tricarbonyl(2,3-dimethylbutadiene)ruthenium adsorbed on Si(100)-(2×1), with one OH and one H on each dimer, and every OH on the same side of the row, non-dissociative adsorption, θ = 0.85 nm⁻² by RPBE-D3//r2SCAN+rVV10 (remark: not checked against measurements) → adsorption energy (negative if bound) -0.60 eV
HfCp(NMe2)3 adsorbed on bare RuAl(110), non-dissociative adsorption, θ = 1.00 nm⁻² by rev-vdW-DF2 (remark: the same calculation in r2SCAN+rVV10 missed its lab check; partly dissociated, with a bond stretched by over 18%; at best metastable, as a reacted form is lower in r2SCAN+rVV10) → adsorption energy (negative if bound) -2.77 eV
HfCl₄ adsorbate on hydroxylated hexagonal wurtzite ZnO(101̄0) with surface densities of 3.0 nm⁻² terminal OH, 3.0 nm⁻² bridging OH and 3.0 nm⁻² H₂O, non-dissociative adsorption, θ = 0.75 nm⁻² by HSE06-D3//r2SCAN+rVV10 (remark: not checked against measurements; a bond of the surface opens) → adsorption energy (negative if bound) -2.34 eV
CH₄(ads) on Mo₃Si(110) with Si termination by optB88-vdW//rev-vdW-DF2 (remark: the same calculation in rev-vdW-DF2 missed its lab check) → adsorption energy E_ads (negative = bound) -0.18 eV
adsorbed N(CH₃)₃ on Ir(111) by rev-vdW-DF2 (remark: this method missed its lab check) → adsorption energy E_ads (negative = bound) -1.42 eV, formation energy (gas-phase references: CH₄, NH₃, H₂) 1.20 eV
SiCl₃CH₃(ads) on PtSi(011) (b < a < c setting) with outermost Si layer by RPBE//rev-vdW-DF2 (remark: the same calculation in rev-vdW-DF2 missed its lab check) → adsorption energy E_ads (negative = bound) 0.22 eV, formation energy (gas-phase reference states: CH₄, SiH₄, HCl, H₂) -1.74 eV
SiBr₃CH₃(ads) on NbSi₂(101̄2) with Si termination by rev-vdW-DF2 (remark: this method missed its lab check) → adsorption energy E_ads (negative = bound) -0.49 eV, formation energy (gas-phase reference states: CH₄, SiH₄, HBr, H₂) -2.74 eV
AlCl₃ on chlorine-terminated monoclinic HfO₂(1̄11) with terminal and bridging Cl densities of 2.3 and 6.9 per nm², non-dissociative adsorption, θ = 0.76 nm⁻² by rev-vdW-DF2//r2SCAN+rVV10 (remark: not checked against measurements; counts from the monomer, though the vapour can be largely dimers) → adsorption energy (negative if bound) -0.88 eV